First-principles data

compound; system; theory; remark; result
GaEt3 adsorbed on bare monoclinic ZrO2(-111); not dissociated, surface concentration 0.75E14 cm-2; r²SCAN+rVV10; -; "E_def(surface) 0.27 eV; molecular deformation energy on adsorption 0.53 eV; ΔE_int of the deformed adsorbate and slab -2.63 eV; dispersion component of the adsorption energy from the nonlocal correlation functional -0.66 eV"
atomic N adsorbed on hydroxylated monoclinic HfO2(-111), with 2.3 terminal OH and 2.3 bridging OH per nm²; θ = 0.76 nm⁻²; r²SCAN+rVV10; a bond of the surface opens; "E_def(surface) 3.45 eV; ΔE_int of the deformed adsorbate and slab -5.11 eV; dispersion component of the adsorption energy from the nonlocal correlation functional -0.10 eV; change in zero-point vibrational energy on adsorption 0.11 eV; highest adsorbate harmonic frequency 1177 1/cm"
SiH2(NEt2)2 adsorbed on bare Ir(111); not dissociated, surface concentration 0.63E14 cm-2; r²SCAN+rVV10; at best metastable, as a reacted form is lower in r2SCAN+rVV10; "E_def(surface) 0.02 eV; molecular deformation energy on adsorption 0.41 eV; ΔE_int of the deformed adsorbate and slab -2.10 eV; dispersion component of the adsorption energy from the nonlocal correlation functional -1.03 eV"
dichloro(tetramethylethylenediamine)cobalt adsorbed on bare Cu(111); not dissociated, surface concentration 1.14E14 cm-2; r²SCAN+rVV10; "partly dissociated, with a bond stretched by over 18%; at best metastable, as a reacted form is lower in r2SCAN+rVV10"; "E_def(surface) 0.16 eV; molecular deformation energy on adsorption 1.55 eV; ΔE_int of the deformed adsorbate and slab -3.45 eV; dispersion component of the adsorption energy from the nonlocal correlation functional -1.02 eV"
MoF6 on H-precovered Ru(0001) at one monolayer, H in fcc hollows; not dissociated, surface concentration 0.99E14 cm-2; r²SCAN+rVV10; -; "E_def(surface) 0.01 eV; molecular deformation energy on adsorption 0.05 eV; ΔE_int of the deformed adsorbate and slab -0.64 eV; dispersion component of the adsorption energy from the nonlocal correlation functional -0.29 eV"
GaMe3 adsorbed on bare Ge(100), with buckled dimers (p(2×2)); coverage 0.78 per nm², intact; r²SCAN+rVV10; "distant slab atoms move, so it may depend on the cell's size; at best metastable, as a reacted form is lower in r2SCAN+rVV10"; "E_def(surface) 0.23 eV; molecular deformation energy on adsorption 0.13 eV; ΔE_int of the deformed adsorbate and slab -0.93 eV; dispersion component of the adsorption energy from the nonlocal correlation functional -0.33 eV"
BF3 adsorbed on bare MgO(100); coverage 0.71 per nm², intact; r²SCAN+rVV10; -; "E_def(surface) 0.56 eV; molecular deformation energy on adsorption 2.12 eV; ΔE_int of the deformed adsorbate and slab -4.99 eV; dispersion component of the adsorption energy from the nonlocal correlation functional -0.20 eV; change in zero-point vibrational energy on adsorption 0.04 eV; highest adsorbate harmonic frequency 1135 1/cm"
SiHMe3 adsorbed on bare anatase TiO2(101); not dissociated, surface concentration 0.86E14 cm-2; r²SCAN+rVV10; -; "E_def(surface) 0.06 eV; molecular deformation energy on adsorption 0.04 eV; ΔE_int of the deformed adsorbate and slab -0.82 eV; dispersion component of the adsorption energy from the nonlocal correlation functional -0.31 eV"
DMATMS/Ta(110) adsorption system with a bare substrate surface; not dissociated, surface concentration 0.81E14 cm-2; r²SCAN+rVV10; -; "E_def(surface) 0.39 eV; molecular deformation energy on adsorption 0.36 eV; ΔE_int of the deformed adsorbate and slab -1.97 eV; dispersion component of the adsorption energy from the nonlocal correlation functional -0.65 eV"
hexafluoroacetylacetone (enol) adsorbed on θ-TaN(0001), with a full layer of NH in the places of the next N; not dissociated, surface concentration 1.12E14 cm-2; r²SCAN+rVV10; an idealized termination; "E_def(surface) 0.01 eV; molecular deformation energy on adsorption 0.06 eV; ΔE_int of the deformed adsorbate and slab -0.87 eV; dispersion component of the adsorption energy from the nonlocal correlation functional -0.54 eV"
SiH4 adsorbed on amorphous Si3N4 with 4.3 F and 4.3 NH per nm²; not dissociated, surface concentration 0.86E14 cm-2; r²SCAN+rVV10; "one small patch, and a learned potential made the glass; the surface is metastable, as it has a lower form"; "E_def(surface) 0.00 eV; molecular deformation energy on adsorption 0.00 eV; ΔE_int of the deformed adsorbate and slab -0.28 eV; dispersion component of the adsorption energy from the nonlocal correlation functional -0.17 eV; change in zero-point vibrational energy on adsorption 0.03 eV; highest adsorbate harmonic frequency 2257 1/cm"
SiH2(NMe2)2 adsorbed on amorphous Al2O3 with 7.2 OH per nm²; not dissociated, surface concentration 0.90E14 cm-2; r²SCAN+rVV10; "one small patch, and a learned potential made the glass; the surface is metastable, as it has a lower form"; "E_def(surface) 0.70 eV; molecular deformation energy on adsorption 0.32 eV; ΔE_int of the deformed adsorbate and slab -2.39 eV; dispersion component of the adsorption energy from the nonlocal correlation functional -0.49 eV"
N2O adsorption complex on Si0.5Ge0.5(100)-(2x1) at an hydrogen coverage of one atom per dimer atom; not dissociated, surface concentration 0.82E14 cm-2; r²SCAN+rVV10; "one random arrangement of the alloy; at best metastable, as a reacted form is lower in r2SCAN+rVV10"; "E_def(surface) 0.00 eV; molecular deformation energy on adsorption 0.00 eV; ΔE_int of the deformed adsorbate and slab -0.19 eV; dispersion component of the adsorption energy from the nonlocal correlation functional -0.12 eV; change in zero-point vibrational energy on adsorption 0.01 eV; highest adsorbate harmonic frequency 2337 1/cm"
pyridine adsorbed on bare amorphous InGaZnO4; not dissociated, surface concentration 0.86E14 cm-2; r²SCAN+rVV10; one small patch, and a learned potential made the glass; "E_def(surface) 0.33 eV; molecular deformation energy on adsorption 0.04 eV; ΔE_int of the deformed adsorbate and slab -2.28 eV; dispersion component of the adsorption energy from the nonlocal correlation functional -0.28 eV"
MoF6 adsorbed at the hydroxylated (111) facet of bixbyite-structured Y2O3 bearing 3.1 bridging OH groups per nm²; not dissociated, surface concentration 0.52E14 cm-2; r²SCAN+rVV10; a bond of the surface opens; "E_def(surface) 5.78 eV; molecular deformation energy on adsorption 4.92 eV; ΔE_int of the deformed adsorbate and slab -14.69 eV; dispersion component of the adsorption energy from the nonlocal correlation functional -0.38 eV"
O2 on fluorinated wurtzite ZnO(10-10), surface F density 11.9 × 10¹⁴ cm⁻²; not dissociated, surface concentration 0.75E14 cm-2; r²SCAN+rVV10; the surface is metastable, as it has a lower form; "E_def(surface) 0.00 eV; molecular deformation energy on adsorption 0.00 eV; ΔE_int of the deformed adsorbate and slab -0.19 eV; dispersion component of the adsorption energy from the nonlocal correlation functional -0.11 eV; change in zero-point vibrational energy on adsorption 0.02 eV; highest adsorbate harmonic frequency 1620 1/cm"
C2H5SH* on an otherwise adsorbate-free Pd(111) facet; not dissociated, surface concentration 0.95E14 cm-2; r²SCAN+rVV10; -; "E_def(surface) 0.10 eV; molecular deformation energy on adsorption 0.03 eV; ΔE_int of the deformed adsorbate and slab -1.70 eV; dispersion component of the adsorption energy from the nonlocal correlation functional -0.42 eV"
Si2H6/NH-terminated TiN(111), NH filling the next N layer; not dissociated, surface concentration 1.08E14 cm-2; r²SCAN+rVV10; an idealized termination; "E_def(surface) 0.01 eV; molecular deformation energy on adsorption 0.05 eV; ΔE_int of the deformed adsorbate and slab -0.37 eV; dispersion component of the adsorption energy from the nonlocal correlation functional -0.25 eV"
AlCl3 adsorbed on bare zinc-blende ZnS(110); coverage 0.82 per nm², intact; r²SCAN+rVV10; -; "E_def(surface) 0.52 eV; molecular deformation energy on adsorption 0.82 eV; ΔE_int of the deformed adsorbate and slab -3.36 eV; dispersion component of the adsorption energy from the nonlocal correlation functional -0.36 eV; change in zero-point vibrational energy on adsorption 0.03 eV; highest adsorbate harmonic frequency 557 1/cm"
EtOH adsorbed on GaN(0001), with OH on three in four of the top Ga atoms and H2O on the rest; not dissociated, surface concentration 0.95E14 cm-2; r²SCAN+rVV10; "the slab has an unscreened polarization field; the surface is metastable, as it has a lower form"; "E_def(surface) 0.58 eV; molecular deformation energy on adsorption 0.06 eV; ΔE_int of the deformed adsorbate and slab -1.43 eV; dispersion component of the adsorption energy from the nonlocal correlation functional -0.20 eV"
Si(100)-(2×1) with one OH and one H on each dimer (OH all on the same side of the row) and adsorbed ClF3; not dissociated, surface concentration 0.85E14 cm-2; r²SCAN+rVV10; at best metastable, as a reacted form is lower in r2SCAN+rVV10; "E_def(surface) 0.14 eV; molecular deformation energy on adsorption 0.16 eV; ΔE_int of the deformed adsorbate and slab -1.03 eV; dispersion component of the adsorption energy from the nonlocal correlation functional -0.16 eV; change in zero-point vibrational energy on adsorption 0.01 eV; highest adsorbate harmonic frequency 645 1/cm"
RuO4 on the fully Si–H terminated 4H-SiC(0001) surface; not dissociated, surface concentration 1.02E14 cm-2; r²SCAN+rVV10; at best metastable, as a reacted form is lower in r2SCAN+rVV10; "E_def(surface) 0.00 eV; molecular deformation energy on adsorption 0.00 eV; ΔE_int of the deformed adsorbate and slab -0.28 eV; dispersion component of the adsorption energy from the nonlocal correlation functional -0.20 eV; change in zero-point vibrational energy on adsorption 0.01 eV; highest adsorbate harmonic frequency 986 1/cm"
Mo(C6H6)2 adsorbed on diamond(100)-(2×1), with one H on each dimer atom; coverage 0.99 per nm², intact; r²SCAN+rVV10; -; "E_def(surface) 0.00 eV; molecular deformation energy on adsorption 0.00 eV; ΔE_int of the deformed adsorbate and slab -0.48 eV; dispersion component of the adsorption energy from the nonlocal correlation functional -0.45 eV"
Zr(NEtMe)4 adsorbed on bare Cu2O(111); coverage 0.81 per nm², intact; r²SCAN+rVV10; the surface is metastable, as it has a lower form; "E_def(surface) 0.95 eV; molecular deformation energy on adsorption 1.45 eV; ΔE_int of the deformed adsorbate and slab -5.72 eV; dispersion component of the adsorption energy from the nonlocal correlation functional -1.17 eV"